Sn2GaK5 [P21/m] by HSE06 -> computed bandgap 0.47 eV
FrGdW2O8 [C2/c] by HSE06 -> computed bandgap 4.91 eV
AuWTa2 [Cmmm] by r²SCAN -> computed bandgap 0.00 eV
PrAs [P4/mmm] by HSE06 (remark: 4f levels left out) -> computed bandgap 0.00 eV
KZn2Ge2 [I4/mmm] by r²SCAN -> computed bandgap 0.00 eV
K2C3O5N4 [P21/c] by HSE06 -> computed bandgap 2.66 eV
Pb2SiSe4 [P21/c] by HSE06 -> computed bandgap 2.20 eV
Pt3RuZr2Si4 [P-4m2] by HSE06 -> computed bandgap 0.00 eV
Ta4Nb2W3 [P-3m1] by r²SCAN -> computed bandgap 0.00 eV
Sc8P3Te4Se [R-3m] by r²SCAN -> computed bandgap 0.00 eV
TiMg2SiN4 [Pmn21] by HSE06 -> computed bandgap 4.01 eV
Rh3Te2 [Ibam] by r²SCAN -> computed bandgap 0.00 eV